DFT results

When a (010) film of Cu2SnS3 (about 11 Å thick (on the ordered crystal's own axes), with Te for the outermost S) is calculated with PBEsol, the DOS within ~0.2 eV of E_F is 0.165 states/eV per atom. When a (1 1 0)-oriented Mg3TiNi4 surface (space group P4/mmm) (6.3 Å film) is calculated with r2SCAN, the DOS within ~0.2 eV of E_F is 0.652 states/eV per atom.